DFT results

| Compound | Symmetry | Case | Theory | Remark | ΔE_sub [eV] |
|---|---|---|---|---|---|
| trigonal TiSnTaSe₆ | P3m1, #156 | iodine-for-selenium substitution (site 6 of 6), 1-in-24 replacement | PET-MAD-S 1.6 (machine-learned potential) | doubtful: it includes the strain energy of another functional's geometry | -0.17 |
| tetragonal Mg₄YAu₅ | P4/mmm, #123 | cadmium-for-magnesium substitution (next to 8 Au and 6 Mg), 1-in-16 replacement | PBEsol | - | 0.72 |
| Ti4P3 | I-43d | As substituting for P, 1 in 12 | mBEEF | - | 0.56 |
| Ba2AuTe2F2 | P-4m2 | I substituting for Te, 1 in 8 | PET-MAD-S 1.6 (machine-learned potential) | - | -1.48 |
| trigonal HfMoCN | P31m, #157 | bismuth-for-molybdenum substitution (3-fold site), 1-in-9 replacement | PBEsol | - | 2.27 |
| triclinic In₅Ga₃Te₂Se₆ | P1, #1 | bismuth-for-selenium substitution (site 3 of 6), 1-in-12 replacement | rVV10 | - | 1.75 |
| β-Na₂ThF₆ | - | sulfur-for-fluorine substitution (3-fold site), 1-in-18 replacement | PBEsol | - | 5.65 |
| 1T-VSe2 | P-3m1 | Zr substituting for V, 1 in 9 | LAK | not the ground state; doubtful: it includes the strain energy of another functional's geometry | 0.30 |
| tetragonal MoPd₂ | I4/mmm, #139 | indium-for-palladium substitution, 1-in-18 replacement | r²SCAN | - | -0.12 |
| orthorhombic IrNi₃Ge₂ | Pmc2₁, #26 | gallium-for-germanium substitution (next to 4 Ir and 5 Ni), 1-in-8 replacement | r2SCAN+rVV10 | - | -0.22 |
| orthorhombic Sr₂Zn₇Al | C222, #21 | calcium-for-strontium substitution, 1-in-6 replacement | r²SCAN | - | -0.01 |
| orthorhombic La₅Sn₃O | Fmmm, #69 | sulfur-for-oxygen substitution, 1-in-4 replacement | HSE06 | doubtful: it includes the strain energy of another functional's geometry | 2.89 |
| orthorhombic dibarium silicate | - | boron-for-silicon substitution, 1-in-4 replacement | MS-PBEl | doubtful: it includes the strain energy of another functional's geometry | 3.64 |
| triclinic Zr₄Ti₃N₇ | P1̄, #2 | bismuth-for-titanium substitution (site 2 of 2), 1-in-6 replacement | SevenNet-l3i5 (machine-learned potential) | - | 7.31 |
| MgZn3S4 | I-42m | Cl substituting for S, 1 in 16 | r²SCAN | doubtful | 1.93 |
| anti-NiAs-type niobium(III) nitride | - | tungsten-for-niobium substitution, 1-in-18 replacement | MACE-MPA-0 (machine-learned potential) | - | 2.43 |
| hexagonal HfAuIn | P6̄m2, #187 | germanium-for-indium substitution, 1-in-12 replacement | PET-OMat-S (machine-learned potential) | - | -0.25 |
| cubic IrCuAl₂ | Fm3̄m, #225 | gallium-for-aluminum substitution, 1-in-16 replacement | PET-OMat-S (machine-learned potential) | - | 0.86 |
| Ba2LaRuO6 | R-3 | F substituting for O, 1 in 18 | SevenNet-0+D3(BJ) (machine-learned potential) | not the ground state | -1.31 |
| tetragonal Cu₂HgSnS₄ | I4̄2m, #121 | arsenic-for-tin substitution, 1-in-4 replacement | HSE06 | doubtful: it includes the strain energy of another functional's geometry | 2.05 |
| hexagonal URuSb | P6̄2m, #189 | platinum-for-ruthenium substitution (next to 3 Sb and 6 U), 1-in-9 replacement | PBEsol | - | -0.34 |
| orthorhombic aurous iodide | Cmme, #67 | tellurium-for-iodine substitution, 1-in-16 replacement | PET-OMat-S (machine-learned potential) | doubtful: it includes the strain energy of another functional's geometry | 0.86 |
| monoclinic Hf₃NiSi₃ | C2/m, #12 | zinc-for-nickel substitution, 1-in-6 replacement | r²SCAN | - | 1.46 |
| hexagonal W₃Se₂Te₄ | P6̄m2, #187 | antimony-for-selenium substitution, 1-in-8 replacement | r²SCAN | doubtful: it includes the strain energy of another functional's geometry | 1.91 |
| tetragonal silver aluminium diselenide | P4̄m2, #115 | cadmium-for-silver substitution, 1-in-8 replacement | MS-PBEl | doubtful: it includes the strain energy of another functional's geometry | 0.74 |
| monoclinic LaY₂ScP₄ | P2/m, #10 | silicon-for-phosphorus substitution (next to 1 La, 2 Sc and 3 Y), 1-in-16 replacement | r²SCAN | - | 2.79 |
| orthorhombic Cu₂ZnGeS₂Te₂ | Fmm2, #42 | bismuth-for-germanium substitution, 1-in-4 replacement | BEEF-vdW | doubtful: it includes the strain energy of another functional's geometry | 0.26 |
| hexagonal PdCu₆Zn | P6̄m2, #187 | platinum-for-palladium substitution, 1-in-6 replacement | r²SCAN | - | -0.26 |
| alpha-germanium(II) selenide | - | iron-for-germanium substitution, 1-in-16 replacement | rVV10 | doubtful: two programs disagree under rVV10 | 1.26 |
| monoclinic ordered CdSe₀.₂₅Te₀.₇₅ | Pc, #7 | sulfur-for-tellurium substitution (site 2 of 3), 1-in-12 replacement | HSE06 | doubtful: it includes the strain energy of another functional's geometry | -0.19 |
| R-diniobium pentoxide | C2/m, #12 | phosphorus-for-oxygen substitution (next to 3 Nb), 1-in-30 replacement | r²SCAN | - | 6.77 |
| tetragonal NaBa₂O₆I | I4/mmm, #139 | sulfur-for-oxygen substitution, 1-in-18 replacement | MS0 | doubtful: it includes the strain energy of another functional's geometry | 3.24 |